DFT results

Pd4AuSn (space group C2/m), (010) surface, 7.9 Å film by DFT-PBEsol -> work function φ 4.87 eV